orthorhombic SnZnN₂ (Pca2₁) | PET-OMat-S (machine-learned potential) | ΔE relative to the Pna21 configuration: 70.01 meV/atom
ZnGeN2 (P3m1) | AM05 | ΔE relative to the Pna21 configuration: 192.4 meV/atom
CsAlSiO4 (C2) | SevenNet-l3i5 (machine-learned potential) | ΔE relative to the Pna21 configuration: 15.07 meV/atom